Task: estimate the rSCAN result for PbSi3CGe3 [P3m1].
Answer: electronic density of states near the Fermi level (within about 0.2 eV) 0.070 states/eV per atom

Task: estimate the PBEsol result for VCo3 [I4/mmm].
Answer: electronic density of states near the Fermi level (within about 0.2 eV) 1.145 states/eV per atom, average vF 2.347 10⁵ m/s, spin polarisation near the Fermi level -22.28 %, shear modulus (VRH average) 126.6 GPa, Hill-averaged Young's modulus 321.8 GPa and C11 336.1 GPa